Calculated properties

Task: estimate the r²SCAN+rVV10 result for an O dangling bond (backed by one Si) with added H near the interface of amorphous SiO2 on monolayer MoS2 (depth in a-SiO₂ = 0.5 Å, relative to interface 1) (remark: one site in one model; a lower structure may be missing; the same calculation in HSE06 missed its lab check).
Answer: binding energy (positive if bound) relative to interstitial H 5.1 Å into the amorphous SiO2 (Fermi level at mid-gap of monolayer MoS2) 3.36 eV and binding energy (positive if bound) relative to interstitial H 5.1 Å into the amorphous SiO2 (Fermi level at the CBM of monolayer MoS2) 3.08 eV